First-principles data

| Formula | Symmetry | System | Theory | Remark | Result | measured |
|---|---|---|---|---|---|---|
| intermetallic WCo3Ni4 | #139 | neutral W vacancy (VW), 32-atom simulation cell, with respect to the elemental phases | r²SCAN+rVV10 | doubtful: it includes the strain energy of another functional's geometry | formation energy 1.56 eV | - |
| La2GeI2 | #164 | freestanding sheet, 1 layer thick | r²SCAN+rVV10 | doubtful | directionally averaged hole effective mass (harmonic mean) 0.412 mₑ | - |
| tantalum niobium oxide (TaNbO5) | #5 | F replacing O (FO) (site 1 of 6), 1-in-30 replacement | r2SCAN | - | total spin moment per cell 1 μB; largest local spin magnetic moment μ_spin 0.320 μB | - |
| intermetallic Ta3RhCo8 | #10 | Sc replacing Ta (ScTa) (next to 12 Co), 1-in-6 replacement | r2SCAN | - | substitutional energy 0.71 eV | - |
| rhodium platinum germanide (RhPtGe) | #216 | - | r2SCAN | - | compression modulus 205 GPa | - |
| (100) intermetallic PtPd6Ag2 surface | #12 | 12.4 Å thick film | PBEsol | - | computed band-gap energy 0.00 eV | - |
| ScCd3InO6 | R3m | Zn substituting for In, 1 in 4 | PBEsol | doubtful: the moment doesn't fit the electron count, so bands are partly filled on this k-mesh | total spin moment per cell 0.607 μB; largest local spin magnetic moment μ_spin 0.072 μB | - |
| titanium germanide (Ti2Ge) | #129 | neutral Ti vacancy (VTi) (8-fold site), 24-atom supercell | PBEsol | - | density of states within about 0.4 eV of the Fermi energy 0.921 states/eV per atom | - |
| zinc vanadium oxide (ZnVO3) | #63 | (010) surface, 20.3 Å thick film | PBEsol | - | computed band-gap energy 0.38 eV | - |
| thallium zirconium bromide (Tl2ZrBr6) | #148 | freestanding sheet, 3 monolayers | mTASK | - | valence band maximum below the vacuum level 7.14 eV | - |
| (11-20) intermetallic Ba2PtCu surface | #160 | 8.9 Å thick film | LDA | doubtful: it includes the strain energy of another functional's geometry | surface energy per unit area 0.64 J/m^2 | - |
| strontium copper arsenide (SrCuAs) | #187 | - | r²SCAN+SOC | - | density of states within about 0.2 eV of the Fermi energy 0.180 states/eV per atom; mean Fermi velocity ⟨vF⟩ 3.324 10⁵ m/s | - |
| (100) intermetallic Au3Ag surface | #139 | 8.1 Å thick film | WC | doubtful: it includes the strain energy of another functional's geometry | surface energy per unit area 1.18 J/m^2 | - |
| HgCd5S4Te2 | #1 | - | HSE06 | - | computed widest gap in the density of states around EF 0.864 eV; computed energy gap between occupied and unoccupied states 0.864 eV | - |
| Pt3Ti3Ge2Si | #44 | - | r2SCAN | - | unit cell dimension a 4.184 Å; cell length b 12.56 Å; unit cell dimension c 5.922 Å; theoretical density 9.627 g cm⁻³; mean nearest-neighbour distance 2.538 Å; minimum interatomic distance 2.511 Å | - |
| Hf2CSe | #194 | neutral Se-on-C antisite defect (SeC), 32-atom supercell | HSE06 | - | density of states within about 0.4 eV of the Fermi energy 0.242 states/eV per atom | - |
| Ta2NbW3C6 | Cm | neutral W vacancy (site 3 of 3), 24-atom cell | PBEsol | - | density of states within about 0.4 eV of the Fermi energy 0.475 states/eV per atom | - |
| (10-10) intermetallic La2Pd3Zn6 surface | #189 | 13.2 Å thick film | HSE06 | - | computed band-gap energy 0.00 eV | - |
| intermetallic Ti2NbPd | #123 | neutral Nb-on-Ti antisite defect (NbTi), 32-atom simulation cell, with respect to the elemental phases | r²SCAN+SOC | doubtful: it includes the strain energy of another functional's geometry | formation energy 0.34 eV | - |
| PbO2 | Pnma | (100) surface, 4.1 Å film | PBEsol+D3(BJ) | - | computed band-gap energy 0.27 eV | bulk PbO2 (β, P42/mnm): optical gap = 1.7 eV |
| In4NAs3 | #4 | Pb replacing In (PbIn) (site 2 of 4), 1-in-16 replacement | r2SCAN | - | substitutional energy 0.50 eV | - |
| (110) intermetallic MnRu5Al4 surface | #123 | 8.4 Å thick film | r2SCAN | doubtful: it includes the strain energy of another functional's geometry | surface energy per unit area 2.44 J/m^2 | - |
| potassium thallium bromide (K2TlBr3) | #71 | (010) surface, 13.1 Å thick film | PBEsol | - | valence band maximum below the vacuum level 5.47 eV | - |
| TiAl (titanium aluminide) | #156 | Ta replacing Ti (TaTi) (site 1 of 5), 1-in-20 replacement | r2SCAN | - | density of states within about 0.4 eV of the Fermi energy 0.819 states/eV per atom | - |
| intermetallic V7Sn | #139 | - | r2SCAN | - | unit cell dimension a 4.304 Å; unit cell dimension c 12.28 Å | - |
| AlGa3In2P4Sb2 | #8 | - | SOGGA | - | computed band-gap energy 0.00 eV | - |
| In3Al4P6As | Cm | neutral In vacancy (site 3 of 3), 42-atom cell, from the pure elements | r²SCAN+D4 | doubtful | formation energy 4.55 eV | - |
| intermetallic Pd4CuAl3 | #123 | - | PET-OMAD-S (machine-learned potential) | - | G_Hill 37.01 GPa; Young's modulus (Voigt–Reuss–Hill average) 103.0 GPa; stiffness matrix element C11 166.3 GPa; stiffness matrix element C12 154.8 GPa; stiffness matrix element C13 149.3 GPa; stiffness matrix element C33 190.2 GPa | - |
| ordered ReS1.5Se0.5 | #2 | freestanding sheet, 1 layer thick | LDA | - | E_vac − E_CBM 4.72 eV | - |
| CrF5 (chromium pentafluoride) | #15 | neutral F vacancy (VF) (site 3 of 3), chromium-rich, 36 atoms/cell | HSE06 | doubtful: it includes the strain energy of another functional's geometry | formation energy -2.63 eV | - |
| Ca2GeS4 | #4 | As replacing S (AsS) (site 3 of 4), 1-in-16 replacement | BEEF-vdW | - | total spin moment per cell 0.999 μB; largest local spin magnetic moment μ_spin 0.346 μB | - |
| Cu2AsCl | #156 | - | r2SCAN | - | cell volume per atom 17.1 Å³/atom | - |